{"formula": "diamond cubic silicon", "case": "Pd-H pair (Pd_Si–H_i), charge 0, spin 1/2, about C1 symmetry, nucleus: Pd with 1 H at 1.66 Å and 4 Si at 2.33 to 2.44 Å, part of the defect, 2.41 Å from the atom with the most spin", "xc": "HSE06 hybrid DFT", "spin density integrated over the atom's Voronoi cell [electrons]": 0.185, "integrated p spin density inside the atomic PAW sphere [electrons]": 0.034, "d-projected spin magnetization within the atom's PAW sphere [electrons]": 0.057}
{"formula": "alpha-quartz silica", "case": "B-Ga pair (B_Si–Ga_Si), charge -1, spin 1/2, about C1 symmetry, nucleus: Si with 4 O at 1.60 to 1.62 Å, 3.56 Å from the atom with the most spin", "xc": "DD-PBE0 on HSE06 geometries", "spin density integrated over the atom's Voronoi cell [electrons]": 0.001}